Al1 Ca1 Cu2 (R3m), (11-20) surface, 6.3 Å slab / DFT (r2SCAN) / mean distance to the nearest neighbour 2.557 Å / distance between the film's outermost nuclei 4.270 Å / shortest distance between two atoms 2.397 Å
Cl6 Cs1 V1 (C2/m), (010) surface, 13.8 Å slab / hybrid DFT (HSE06) / mean distance to the nearest neighbour 2.408 Å / distance between the film's outermost nuclei 14.26 Å / shortest distance between two atoms 2.203 Å
Co3 Nb2 Sn1 (P6<sub>3</sub>/mmc), (10-10) surface, 12.9 Å slab / DFT (r2SCAN) / mean distance to the nearest neighbour 2.415 Å / distance between the film's outermost nuclei 11.63 Å / shortest distance between two atoms 2.107 Å
Au3 In5 Sn1, (010) slab, ≈14-Å-thick layer, film plane {110} in the underlying cubic frame, outermost In exchanged for Ag / DFT (PBEsol) / mean distance to the nearest neighbour 2.762 Å / height between the outermost atoms 11.46 Å / distance from a replaced site to the nearest atom of the rest of the film 2.739 Å
germanium(II) sulfide (GeS) (R3m), (11-20) surface, 5.6 Å slab / DFT (PBEsol) / mean distance to the nearest neighbour 2.335 Å / distance between the film's outermost nuclei 3.552 Å / shortest distance between two atoms 2.209 Å
Hf6 P2 Pt1 (P-62m), (10-10) surface, 19.0 Å slab / DFT (r2SCAN) / mean distance to the nearest neighbour 2.695 Å / distance between the film's outermost nuclei 17.45 Å / shortest distance between two atoms 2.593 Å
tungsten telluride (WTe<sub>2</sub>) (P-6m2), two-dimensional (2D) nanosheet, N = 2 layers / r2SCAN+rVV10 / mean distance to the nearest neighbour 2.722 Å / height between the outermost atoms 10.91 Å / mean spacing of the layers 7.320 Å
As1 Ga3 N1 Sb1 (Cm), (010) surface, 7.6 Å slab / DFT (r2SCAN) / mean distance to the nearest neighbour 2.121 Å / distance between the film's outermost nuclei 6.811 Å / shortest distance between two atoms 1.857 Å
Br3 In1 Sn1 (R-3), (10-11) surface, 12.8 Å slab / DFT (PBEsol) / mean distance to the nearest neighbour 2.880 Å / distance between the film's outermost nuclei 11.20 Å / shortest distance between two atoms 2.682 Å
Hf3TiPd2 (P4mm), (110) surface, 6.8 Å film / DFT (r2SCAN) / mean distance to the nearest neighbour 2.715 Å / distance between the film's outermost nuclei 4.642 Å / shortest distance between two atoms 2.566 Å
Ag2 Ga2 Mg1 Sr1, (10-10) slab, about 12 Å thick, with gold in place of the outermost silver / DFT (PBEsol) / mean distance to the nearest neighbour 2.721 Å / height between the outermost atoms 10.49 Å
ScZr3In3 (P63/m), (0001) surface, 12.2 Å film / DFT (r2SCAN) / mean distance to the nearest neighbour 3.016 Å / distance between the film's outermost nuclei 10.05 Å / shortest distance between two atoms 2.940 Å
Cu3 Ni1 Si2 Sr2 (P3m1), (11-20) surface, 10.2 Å slab / DFT (r2SCAN) / mean distance to the nearest neighbour 2.505 Å / distance between the film's outermost nuclei 9.169 Å / shortest distance between two atoms 2.248 Å
Ca1 Sn1 Zn1 (P6<sub>3</sub>mc), (10-10) surface, 16.0 Å slab / DFT (r2SCAN) / mean distance to the nearest neighbour 2.836 Å / distance between the film's outermost nuclei 15.02 Å / shortest distance between two atoms 2.652 Å
K2NaBi (P63/mmc), (10-10) surface, 14.8 Å film / DFT (r2SCAN) / mean distance to the nearest neighbour 3.315 Å / distance between the film's outermost nuclei 13.72 Å / shortest distance between two atoms 3.045 Å
Ag2 Cu1 Mg1 (Fm-3m), (110) surface, 4.4 Å slab / DFT (r2SCAN) / mean distance to the nearest neighbour 2.687 Å / distance between the film's outermost nuclei 2.507 Å / shortest distance between two atoms 2.647 Å